Simulation summary

## near-interface O vacancy in HfO2/Si(001), 2.6 Å into the amorphous HfO2 from interface 2, the lower (001) face of Si against HfO2, at a site bonded to 3 Hf, Fermi level at the VBM of Si, against O2 molecules
HISS results
remark: one site in one model; a lower structure may be missing; not checked against measurements
E^f (q = +2): 3.25 eV

## indium at the Σ5 (210)[001] symmetric tilt grain boundary in fcc copper, on a Cu site at a distance of 2.6 Å from the grain boundary plane, 1 solute atom per 0.86 nm² of boundary
r²SCAN results
remark: this method missed its lab check
E_seg relative to a substitutional site in bulk Cu (negative if bound): -0.14 eV

## GaAl7N8 in Cm, Pt on Al's site, an ordered alloy, on the 2a site with 4 N neighbours at a mean 1.90 Å
DD-RSH-CAM results
remark: spin-orbit coupling matters here, and is left out; less sure for a partly filled d or f shell
trap level E_t − E_v (−/2−): 4.12 eV
trap depth E_c − E_t (−/2−): 1.86 eV
trap level E_t − E_v (2−/3−): 4.86 eV
trap depth E_c − E_t (2−/3−): 1.13 eV

## a 2-atom Au cluster on monolayer 1T-HfS2, lowest form found, unreacted with the surface
r2SCAN+rVV10 results
remark: this method missed its lab check
formation energy per atom relative to the bulk metal: 1.84 eV
per-atom atomisation energy of the adsorbed cluster into gas-phase atoms, leaving the clean slab: 1.98 eV

## amorphous In-Ga-Zn oxide (In:Ga:Zn = 1:3:2), In atom (with a share of the trapped electrons; neighbours O at 2.08, 2.15, 2.24 and 2.64 Å; nearest metal Ga at 2.57 Å; 3.81 Å from the defect) at interstitial H (charge -1; as a hydroxyl; nearest metals Zn at 2.4 Å, Zn at 2.5 Å, Zn at 2.8 Å, In at 2.9 Å and Ga at 2.9 Å)
HSE06 on r2SCAN geometries results
remark: such values missed their lab check, which had only other elements; a learned potential made the glass; metals trap two of the electrons, and in HSE06 such forms are almost never as stable as charge +1
¹¹⁵In nuclear quadrupole coupling constant (C_Q): -492 MHz
asymmetry parameter η of the electric field gradient tensor: 0.30

## monoclinic TaTe2 in C2/m, r2SCAN-relaxed structure, b < c < a
LAK + Boltzmann transport with a constant mean free path results
remark: not checked against measurements; without dispersion, so weakly bound layers or chains may lie too far apart
relative resistivity change in a transverse magnetic field (orbital effect, averaged over three axes, B times mean free path of 100 T nm): 3.3 %
relative resistivity change in a transverse magnetic field (orbital effect, averaged over three axes, B times mean free path of 1000 T nm): 70 %
three-axis-averaged longitudinal orbital magnetoresistance at Bλ = 100 T·nm: 2.2 %
three-axis-averaged longitudinal orbital magnetoresistance at Bλ = 1000 T·nm: 35 %

## H⁺ release from C2H4O3 forming C2H3O3⁻ in aqueous medium, ligand, in any protonation state: glycolate
ωB97M-V/SMD//B3LYP-D4 with no outer waters and a literature proton hydration energy results
remark: this method missed its lab check; the method's mean absolute error on like measurements is 3.0 log units
ionisation constant pKa at 25 °C: 3.5
Δ_rG⦵(25 °C): 20.1 kJ mol⁻¹

## [SnF3(OH)]²⁻ anion in water, four-coordinate seesaw, total spin 0
ωB97M-V/SMD//B3LYP-D4 with 12 explicit outer waters results
net intrinsic atomic orbital charge of the outer-sphere water molecules: -0.60 e

## a-MoO3 surface (4.1 OH nm⁻²) representing the native oxide of molybdenum, reaction O-H* + RuO4 → O* and (RuO4·H)*, lateral cell area: 1.46 nm²
rev-vdW-DF2//r2SCAN+rVV10 results
remark: not checked against measurements; one patch of a glass that a learned potential made
reaction energy to the adsorbed products, relative to the separated reactants: 0.70 eV

## amorphous In-Ga-Zn oxide (In:Ga:Zn = 1:1:2), O atom (bonded to 1 In, 1 Ga and 1 Zn at 1.82 to 2.19 Å), defect-free, quenched sample 5
r²SCAN results
remark: such values missed their lab check; a learned potential made the glass
¹⁷O quadrupolar coupling constant C_Q: 4.64 MHz
asymmetry parameter η of the electric field gradient tensor: 0.68

## hexagonal GaN in P6_3mc, hexagonal wurtzite, one-dimensional strain perpendicular to (11-20), lateral cell dimensions kept constant
r²SCAN results
remark: not checked against measurements
σ_ideal (uniaxial strain, first true-stress peak): 41.0 GPa
engineering tensile strain at peak stress: 24 %
theoretical strength as a fraction of the constrained modulus: 0.114

## interstitial Ge in amorphous SiO2, charge state 0, ground-state site in each structural model, averaged over models
r²SCAN results
remark: not checked against measurements; a learned potential made the glass
insertion energy relative to bulk Ge: 2.66 eV
solution energy relative to an isolated Ge atom: -1.22 eV

## gaseous IrMeCl2, name: dichloro(methyl)iridium
binary-encounter-Bethe (BEB) theory on Hartree-Fock orbitals with an ωB97M-V threshold results
remark: not checked against measurements; Hartree-Fock's electronic state may differ from DFT's
Maxwell-averaged electron ionisation rate coefficient ⟨σv⟩ at T_e = 2 eV: 2.4e-16 m³/s
Maxwell-averaged electron ionisation rate coefficient ⟨σv⟩ at T_e = 3 eV: 2.3e-15 m³/s
Maxwell-averaged electron ionisation rate coefficient ⟨σv⟩ at T_e = 5 eV: 1.7e-14 m³/s
Maxwell-averaged electron ionisation rate coefficient ⟨σv⟩ at T_e = 10 eV: 9.2e-14 m³/s

## SiOCN glass (H atomic fraction 11%, model stoichiometry Si40O40N18C10H14), one Kr atom
transition-state theory on rev-vdW-DF2 on r2SCAN+rVV10 geometries results
remark: not checked against measurements; the glass is a bond-switching model; uncertain by an order of magnitude or more; a real film may be far more permeable
lg P at 200 °C (permeability P in mol/(m·s·Pa), dilute permeant, median over 5 cells): -32.2
lg P at 400 °C (permeability P in mol/(m·s·Pa), dilute permeant, median over 5 cells): -26.9

## host-network oxygen near the interface of a-InGaZnO4 covered by a-HfO2, 1.8 Å into the amorphous HfO2 from interface 2, total charge +1, reaction: O-H → H on another O, sought towards the channel's middle
r²SCAN results
remark: one path at one site in one model; not checked against measurements
forward energy barrier: 0.86 eV

## a free-standing (100) film of 4 cation layers cut from polar orthorhombic (Pca21) Hf0.5Zr0.5O2, polar axis c, Hf and Zr in alternate planes, in-plane lattice relaxed, with areas as cut, bare, faces named by its polarization as cut
r2SCAN+rVV10 results
remark: not checked against measurements; the film left that phase as it relaxed, and what it became depends on the search; rough
ΔE(S→T): 4.7 eV